DFT results

When As incorporated on the Te sublattice (next to 1 In and 2 Sb) in a sheet of BiInSb2Te6 (1 in every 12 substituted) is calculated with HLE17, the highest spin magnetic moment among all atomic sites is 0.170 μB. When Ca4CoNiO6 in C2/m is calculated with HSE06, the highest spin magnetic moment among all atomic sites is 0.967 μB.